DFT results

We ran hybrid DFT (HSE06) on Ba4Zn2PNAs2 (Pm, No. 6) and found that its calculated smallest valence-to-conduction band gap at the same k-point is 1.187 eV.
When C14H18Cu2Cl4N2 (C2/m) is calculated with HSE06+D3, the calculated smallest valence-to-conduction band gap at the same k-point is 1.453 eV.
We ran hybrid DFT (HSE06) on Bi2SSe2 (C2/m, No. 12) and found that its calculated smallest valence-to-conduction band gap at the same k-point is 1.133 eV.
When cesium tetraiodozincate (P2_1/m, No. 11) is calculated with DFT (r2SCAN), the calculated smallest valence-to-conduction band gap at the same k-point is 3.715 eV.
When C16H22O8 (P-1, No. 2) is calculated with DFT (r2SCAN), the calculated smallest valence-to-conduction band gap at the same k-point is 2.963 eV.
We ran hybrid DFT (HSE06) on CaH2 (Fm-3m) (+1% biaxial strain in the (001) plane, other dimensions held) and found that its calculated smallest valence-to-conduction band gap at the same k-point is 4.171 eV, its strain energy per atom is 0.895 meV atom⁻¹ and its mean in-plane stress (negative in compression) is 1.136 GPa.
When LiAuF2 (R-3m, No. 166) is calculated with hybrid DFT (HSE06), the calculated smallest valence-to-conduction band gap at the same k-point is 3.691 eV and the orientationally averaged effective hole mass (harmonic average) is 0.534 mₑ.
We ran HSE12 on Ba2SiSSe3 (P21/m) and found that its calculated smallest valence-to-conduction band gap at the same k-point is 3.659 eV.
We ran hybrid DFT (HSE06) on CsHSe (P2_1/m, No. 11) and found that its calculated smallest valence-to-conduction band gap at the same k-point is 3.672 eV and its orientationally averaged effective hole mass (harmonic average) is 1.038 mₑ.
We ran DFT-PBEsol on Rb2InGaAs2O (Cm, No. 8) and found that its calculated smallest valence-to-conduction band gap at the same k-point is 0.888 eV.
When rosiaite-type lead metaantimonate ((0001) in-plane biaxial strain of -1.5%) is calculated with DFT-PBEsol, the calculated smallest valence-to-conduction band gap at the same k-point is 2.503 eV.
When Zn3Hg2S4Te (Imm2, No. 44) ((001) in-plane biaxial strain of +1.6%) is calculated with hybrid DFT (HSE06), the calculated smallest valence-to-conduction band gap at the same k-point is 0.930 eV.
When CH3N3O2S (P-1, No. 2) (pressurized to 1.5 GPa) is calculated with rVV10, the calculated smallest valence-to-conduction band gap at the same k-point is 3.869 eV.
When VS2 (Pa-3) (spins up-up-down-down) is calculated with hybrid DFT (HSE06), the calculated smallest valence-to-conduction band gap at the same k-point is 1.965 eV, the largest single-site spin moment (m_max) is 2.450 Bohr magnetons and the E − E(FM start) is 80.64 meV per V atom.
We ran SG4 on CH3N3O2Se (P-1, No. 2) (using the CH3N3O2S cell parameters) and found that its calculated smallest valence-to-conduction band gap at the same k-point is 3.561 eV.
We ran HSE06+D3 on C6H10Cl4N4Sn (P-1, No. 2) (pressurized to 1 GPa) and found that its calculated smallest valence-to-conduction band gap at the same k-point is 2.479 eV.
When BeMg3S2Te2 (R3m, No. 160) is calculated with HISS, the calculated smallest valence-to-conduction band gap at the same k-point is 2.754 eV and the orientationally averaged effective hole mass (harmonic average) is 0.447 mₑ.
We ran HSE06+D3 on C10H8As3O6V (C2, No. 5) (remark: doubtful: it relaxed to a cell whose proportions differ from the given one's by over 8%) and found that its calculated smallest valence-to-conduction band gap at the same k-point is 2.967 eV.
We ran hybrid DFT (HSE06) on Cu6PbWSe8 (F-43m, No. 216) and found that its calculated smallest valence-to-conduction band gap at the same k-point is 0.154 eV.
We ran r2SCAN+rVV10 on C10H22Cl4Se2Sn (C2/c, No. 15) (pressurized to 2 GPa) and found that its calculated smallest valence-to-conduction band gap at the same k-point is 3.305 eV.
We ran TASK on CaGaNO (Pca2_1, No. 29) and found that its calculated smallest valence-to-conduction band gap at the same k-point is 3.529 eV.
When Ca2CdPBi (Cmc2_1, No. 36) is calculated with DFT-PBEsol (remark: doubtful: the gap is so narrow that the bands may be crossed or inverted), the calculated smallest valence-to-conduction band gap at the same k-point is 0.137 eV.
When Bi2TaNbO8 (P2/c, No. 13) is calculated with LC-ωPBE, the calculated smallest valence-to-conduction band gap at the same k-point is 9.575 eV.
We ran DFT (r2SCAN) on CsSc5S8 (C2/m, No. 12) and found that its calculated smallest valence-to-conduction band gap at the same k-point is 2.078 eV.
We ran rev-vdW-DF2 on Cd3Sn4GeO8 (Pm, No. 6) (pressurized to 3 GPa) and found that its calculated smallest valence-to-conduction band gap at the same k-point is 0.608 eV.
We ran GW (G0W0@PBEsol) on C3H12TlN (R3m, No. 160) (pressurized to 3 GPa) and found that its calculated smallest valence-to-conduction band gap at the same k-point is 6.708 eV.
When Zn2MoO4 (C2/c, No. 15) (-1.2% uniaxial strain parallel to [010]) is calculated with GLLB-SC, the calculated smallest valence-to-conduction band gap at the same k-point is 1.235 eV.
When BaPdO3 (P6_3/mmc, No. 194) is calculated with DFT-PBEsol, the calculated smallest valence-to-conduction band gap at the same k-point is 1.608 eV.
When NiPbH6 (R-3m, No. 166) ((10-10) in-plane biaxial strain of +1.2%) is calculated with hybrid DFT (HSE06), the calculated smallest valence-to-conduction band gap at the same k-point is 3.170 eV, the strain energy per atom is 0.493 meV atom⁻¹ and the mean in-plane stress (negative in compression) is 0.993 GPa.
When La2ScInO6 (P2_1/c, No. 14) (pressurized to 9 GPa) is calculated with DFT-PBEsol, the calculated smallest valence-to-conduction band gap at the same k-point is 4.028 eV.
We ran DFT-PBEsol on half-Heusler TiNiPb (F-43m, No. 216) and found that its calculated smallest valence-to-conduction band gap at the same k-point is 1.150 eV.
When stannite-type Cu2ZnSiTe4 ((110) biaxial strain, ε∥ = +3%, ε⊥ = 0) is calculated with GW (G0W0@r2SCAN), the calculated smallest valence-to-conduction band gap at the same k-point is 0.735 eV. Experimentally, unstrained Cu2ZnSiTe4 (stannite, I-42m) has a band gap of 1.47 eV (300 K, direct).